First-principles data

According to HSE06@PBE, a 2D sheet of Ge2PtS3Se3 (+1% in-plane biaxial strain) (remark: doubtful) has an electron affinity of 4.87 eV.